1. gaseous ZnEtBr⁺, doublet, cation of: bromo(ethyl)zinc: ωB97X-D3(BJ) vibrational zero-point energy 1.711 eV